Calculated properties

SrCu$_2$Sb$_2$ (100) surface [P4/nmm], 6.8 Å thin film
functional: GGA-PBEsol
D(E) averaged from about 0.2 eV below to about 0.2 eV above E$_F$: 0.409 states/eV per atom

Ga$_2$CO (11-20) surface [P3m1], 9.9 Å thin film
functional: WC
remark: doubtful
D(E) averaged from about 0.2 eV below to about 0.2 eV above E$_F$: 0.077 states/eV per atom

zirconium carbide, film, in (001) orientation,, ~9 Å thick
functional: GGA-PBEsol
D(E) averaged from about 0.2 eV below to about 0.2 eV above E$_F$: 0.163 states/eV per atom

TaMoN$_2$ [P-3m1]
functional: GGA-PBE
D(E) averaged from about 0.2 eV below to about 0.2 eV above E$_F$: 0.402 states/eV per atom
Fermi velocity averaged over the Fermi surface: 6.009 10⁵ m/s

manganese bismuth [P6$_3$/mmc]
functional: LDA
remark: doubtful
D(E) averaged from about 0.2 eV below to about 0.2 eV above E$_F$: 0.635 states/eV per atom
Fermi velocity averaged over the Fermi surface: 4.377 10⁵ m/s
near-E$_F$ spin polarization: -8.52 %

NbMoS4 [Cm], sheet, 2 layers
functional: PBE+D3(BJ)
D(E) averaged from about 0.2 eV below to about 0.2 eV above E$_F$: 0.492 states/eV per atom

LaNiBN (100) surface [P4/nmm], 7.5 Å thin film
functional: GGA-PBEsol
D(E) averaged from about 0.2 eV below to about 0.2 eV above E$_F$: 0.513 states/eV per atom

Ti$_2$Zn, film, in (001) orientation,, ~11 Å thick
functional: LDA
D(E) averaged from about 0.2 eV below to about 0.2 eV above E$_F$: 1.382 states/eV per atom

CuAsS, film, in (001) orientation,, ~11 Å thick
functional: PBE+D4
D(E) averaged from about 0.2 eV below to about 0.2 eV above E$_F$: 0.422 states/eV per atom

Hf$_2$P$_3$I$_3$ [Pm]
functional: PBE+D3(BJ)
D(E) averaged from about 0.2 eV below to about 0.2 eV above E$_F$: 0.197 states/eV per atom

ordered PtGe$_{0.5}$Si$_{0.5}$ (010) surface [P2$_1$/m], 5.5 Å thin film
functional: GGA-PBE
D(E) averaged from about 0.2 eV below to about 0.2 eV above E$_F$: 0.476 states/eV per atom

KNi$_2$S$_2$ (101) surface [I4/mmm], 11.0 Å thin film
functional: r²SCAN
D(E) averaged from about 0.2 eV below to about 0.2 eV above E$_F$: 0.614 states/eV per atom
near-E$_F$ spin polarization: -27.27 %
maximum spin magnetic moment on a single atom: 0.978 μB

TaWMoP$_3$ (11-20) surface [P3m1], 6.5 Å thin film
functional: GGA-PBEsol
D(E) averaged from about 0.2 eV below to about 0.2 eV above E$_F$: 0.878 states/eV per atom

β-cobalt (110) surface, 11.0 Å thin film
functional: GGA-PBE
D(E) averaged from about 0.2 eV below to about 0.2 eV above E$_F$: 1.138 states/eV per atom
near-E$_F$ spin polarization: -72.29 %
maximum spin magnetic moment on a single atom: 1.897 μB

ordered TiGa$_{0.5}$Al$_{0.5}$ (110) surface [Pmmm], 9.2 Å thin film
functional: GGA-PBE
D(E) averaged from about 0.2 eV below to about 0.2 eV above E$_F$: 1.103 states/eV per atom

Ni$_3$Al$_4$ [C2/m]
functional: GGA-PBEsol
D(E) averaged from about 0.2 eV below to about 0.2 eV above E$_F$: 0.499 states/eV per atom

WCu$_5$ (10-10) surface [P6$_3$22], 11.6 Å thin film
functional: SCAN
D(E) averaged from about 0.2 eV below to about 0.2 eV above E$_F$: 0.692 states/eV per atom

Na2Au [I4/mcm]
functional: PBE+D4
D(E) averaged from about 0.2 eV below to about 0.2 eV above E$_F$: 0.301 states/eV per atom

η-AuSn$_4$ (001) surface [Ccce], 10.0 Å thin film
functional: GGA-PBEsol
remark: doubtful
D(E) averaged from about 0.2 eV below to about 0.2 eV above E$_F$: 0.515 states/eV per atom

Ti$_2$CSn MAX phase (11-20) surface [P6$_3$/mmc], 4.8 Å thin film
functional: GGA-PBE
D(E) averaged from about 0.2 eV below to about 0.2 eV above E$_F$: 0.496 states/eV per atom

Cu2InAl3 [Fmm2], (110) surface, 4.3 Å film
functional: GGA-PBE
remark: doubtful
D(E) averaged from about 0.2 eV below to about 0.2 eV above E$_F$: 0.411 states/eV per atom

AuCu3, (111) film, about 11 Å thick, with Ag for the outermost Cu
functional: PBE+D3
remark: doubtful
D(E) averaged from about 0.2 eV below to about 0.2 eV above E$_F$: 0.365 states/eV per atom

germanium diselenide [P-3m1], atomically thin sheet, 2L
functional: LDA
D(E) averaged from about 0.2 eV below to about 0.2 eV above E$_F$: 0.308 states/eV per atom

SiAl$_2$ (10-10) surface [P-3m1], 22.2 Å thin film
functional: PW91
D(E) averaged from about 0.2 eV below to about 0.2 eV above E$_F$: 0.398 states/eV per atom